DFT results

Formula, Space group, Theory, Remark, Result, observed
orthorhombic ordered Mg0.25Hg0.75O, Cmcm, GGA-PBEsol, -, ρ 9.005 g/cm3; avg. NN distance rNN 2.027 angstrom; unit cell dimension a 8.593 angstrom; b 7.836 angstrom; c 7.560 angstrom; mean Hg-site bond distance (CN = 4) 2.285 angstrom, -
AuCuF6, R-3, r²SCAN, -, ρ 5.541 g/cm3; unit cell dimension a 5.328 angstrom; c 13.70 angstrom; mean Cu-site bond distance (CN = 6) 1.943 angstrom, -
monoclinic AuSbS2, Pm, HSE06+D3, -, ρ 5.696 g/cm3; avg. NN distance rNN 2.342 angstrom; unit cell dimension a 5.539 angstrom; b 3.615 angstrom; c 5.952 angstrom; interaxial angle β in the conventional cell 110.5 deg, -
orthorhombic InGaTeS2, Cmc2_1, r²SCAN+D3(BJ), -, ρ 4.910 g/cm3; avg. NN distance rNN 2.395 angstrom; unit cell dimension a 4.015 angstrom; b 20.09 angstrom; c 6.309 angstrom; mean separation ⟨d⟩ between tellurium and its 2 closest neighbors 2.607 angstrom, -
orthorhombic NaLi2S9, Imm2, r²SCAN, -, ρ 2.144 g/cm3; avg. NN distance rNN 2.184 angstrom; unit cell dimension a 6.706 angstrom; b 10.41 angstrom; c 7.222 angstrom; ⟨dNN⟩ for S 1.994 angstrom, -
monoclinic ScYTa2O8, P2, r²SCAN, -, ρ 7.094 g/cm3; avg. NN distance rNN 1.963 angstrom; unit cell dimension a 4.968 angstrom; b 5.672 angstrom; c 5.190 angstrom; interaxial angle β in the conventional cell 93.30 deg, -
monoclinic Nb3Al5As, C2, r²SCAN, -, ρ 5.491 g/cm3; avg. NN distance rNN 2.687 angstrom; unit cell dimension a 4.999 angstrom; b 8.683 angstrom; c 6.853 angstrom; interaxial angle β in the conventional cell 96.60 deg, -
triclinic AgGeSiAsP2, P1, GGA-PBEsol, -, ρ 4.614 g/cm3; avg. NN distance rNN 2.311 angstrom; unit cell dimension a 6.725 angstrom; b 6.734 angstrom; c 6.795 angstrom; mean separation ⟨d⟩ between phosphorus and its 4 closest neighbors 2.349 angstrom, -
tetragonal CuHf2As3, P-4m2, r²SCAN, -, ρ 9.921 g/cm3; avg. NN distance rNN 2.676 angstrom; unit cell dimension a 3.674 angstrom; c 8.002 angstrom; As-site bond distance averaged over the first neighbor shell 2.734 angstrom, -
cubic Mn6Zn2CN, Fm-3m, r²SCAN, doubtful: two programs disagree under PBEsol, ρ 6.415 g/cm3; avg. NN distance rNN 2.153 angstrom, -
tetragonal ordered CuIn0.5Ga0.5Se2, I-4, r²SCAN, -, ρ 5.173 g/cm3; avg. NN distance rNN 2.331 angstrom; unit cell dimension a 5.680 angstrom; c 12.49 angstrom; mean separation ⟨d⟩ between indium and its 4 closest neighbors 2.647 angstrom; mean separation ⟨d⟩ between gallium and its 4 closest neighbors 2.454 angstrom, -
tetragonal Zn2GeO4, I-42m, r²SCAN, -, ρ 4.850 g/cm3; avg. NN distance rNN 1.817 angstrom; unit cell dimension a 4.744 angstrom; c 8.137 angstrom; mean Ge-site bond distance (CN = 4) 1.756 angstrom, "Zn2GeO4 (hexagonal, R-3): density 4.82 g/cm³"
rhombohedral Zr3S5Se, R3, r²SCAN+D3(BJ), -, ρ 4.069 g/cm3; avg. NN distance rNN 2.575 angstrom; unit cell dimension a 6.390 angstrom; c 17.76 angstrom; mean Zr-site bond distance (CN = 6) 2.584 angstrom, -
orthorhombic Sr2CdSb2, Cmc2_1, HSE, -, ρ 5.176 g/cm3; avg. NN distance rNN 3.068 angstrom; unit cell dimension a 4.769 angstrom; b 17.94 angstrom; c 7.967 angstrom; mean separation ⟨d⟩ between strontium and its 5 closest neighbors 3.368 angstrom, -
orthorhombic CdV2O6, Amm2, HSE, -, ρ 3.347 g/cm3; avg. NN distance rNN 1.764 angstrom; unit cell dimension a 5.165 angstrom; b 5.864 angstrom; c 10.17 angstrom; mean Cd-site bond distance (CN = 5) 2.240 angstrom, CdV2O6 (C2/m): density 4280 kg/m³
cubic Ca3PBr3, Pm-3m, r²SCAN, -, ρ 3.206 g/cm3; avg. NN distance rNN 2.936 angstrom; unit cell dimension a 5.872 angstrom; mean P-site bond distance (CN = 6) 2.936 angstrom, -